Simulation summary

Calculations on ZrOsB (Pnma) (no spin) with DFT-r2SCAN yield a ΔH_f of -0.5 eV per atom. Calculations on InAlO3 (C2/m) with DFT-PBE yield a ΔH_f of -2.2 eV per atom.